Calculated properties

| Formula | Space group | System | Method | Remark | Isotropic component of the ¹⁷⁷Hf hyperfine tensor [MHz] | Axial part (A∥ − A_iso)/2 of the ¹⁷⁷Hf hyperfine tensor [MHz] |
|---|---|---|---|---|---|---|
| monoclinic HfO2 | P21/c | vacancy of O next to a vacancy of O, charge +1, spin 1/2, on the O site with 4 Hf at a mean 2.20 Å and the O site with 3 Hf at a mean 2.08 Å, about C1 symmetry, nucleus: Hf with 6 O at 2.03 to 2.23 Å, 5.19 Å from the atom with the most spin | PBEsol on HSE06 geometries | hardly checked against measurements for such a metal; the orbital term is left out, and may be large; the isotropic part lacks core polarization | 10.7 | 1.67 |